First-principles data

- orthorhombic TiIrSi<sub>2</sub> [Pmn2<sub>1</sub>], (100) surface plane, 5.9 Å film: r2SCAN work function 4.71 eV
- Sn2Si3C4Ge [R3m]: LDA density of states within about 0.2 eV of the Fermi level 0.113 states/eV per atom
- Cs4Sn3PbBr12 [Im-3m]: r2SCAN (remark: doubtful: the cell and its end members may not have kept one structure) energy of mixing from CsPbBr3 and CsSnBr3 in the Pm-3m structure 1.046 meV/atom
- CoNiGeSi [Pmm2], (110) surface, 6.7 Å film: PBEsol mean distance to the nearest neighbour 2.320 Å, distance between the film's outermost nuclei 4.665 Å, shortest distance between two atoms 2.282 Å
- triclinic ordered Sn<sub>0.25</sub>Si<sub>0.25</sub>Ge<sub>0.5</sub>O<sub>2</sub> [P-1]: GW (G₀W₀@PBE) computed band gap 3.92 eV
- monoclinic ordered GaSb<sub>0.1</sub>P<sub>0.7</sub>As<sub>0.2</sub> [Pm]: PET-MAD-S 1.6 (machine-learned potential) energy of formation -0.45 eV per atom
- VP, thin film exposing the (10-10) face, about 8 Å thick, with S for the outermost P: LDA density of states within about 0.2 eV of the Fermi level 1.046 states/eV per atom, largest spin moment on one atom 0.000 μB
- LiC6 [P6/mmm], Mg substituting for Li, under -3% of biaxial strain in the (0001) plane, 1 in 6: PBEsol (remark: doubtful: the k-mesh, or the interpolation on it, may be too coarse) lattice constant c 3.714 Å, mean distance from the doped site to its 12 nearest neighbours 2.328 Å, change in volume per atom -0.331 %
- tetragonal ordered Ba<sub>0.5</sub>Sr<sub>0.5</sub>Hf<sub>0.5</sub>Zr<sub>0.5</sub>O<sub>3</sub> [I-4]: PBE highest zone-centre vibration of the computed cell 777.8 cm⁻¹
- trigonal ordered In<sub>0.5</sub>Al<sub>0.5</sub>P<sub>0.5</sub>Sb<sub>0.5</sub> [P3m1]: LDA density of states within about 0.4 eV of the Fermi level 0.118 states/eV per atom
- cubic Y<sub>4</sub>BiSb<sub>3</sub> [Pm-3m]: MACE-MPA-0 (machine-learned potential) volume 30.5 Å³ per atom
- monoclinic Cu<sub>2</sub>GeSe<sub>3</sub> [Cc], (010) surface plane, 17.6 Å film: PBEsol ionization potential 4.84 eV
- tetragonal In [I4/mmm], (110) surface plane, 13.5 Å film: LDA (VWN)+SOC density of states within about 0.2 eV of the Fermi level 0.515 states/eV per atom
- SnSiGe2 [I-42d]: PET-OMat-S (machine-learned potential) energy of formation 0.05 eV per atom
- monoclinic Sc<sub>2</sub>Nb<sub>2</sub>BC [Cm], Hf on the Sc site (Hf<sub>Sc</sub>) (site 3 of 3), 25% Hf: PBE density of states within about 0.4 eV of the Fermi level 0.546 states/eV per atom
- tetragonal ZrO<sub>2</sub>, (100) surface plane, 9.1 Å film: LDA electron affinity 2.86 eV [experiment: ZrO2 (phase not stated): electron affinity 2.07 eV]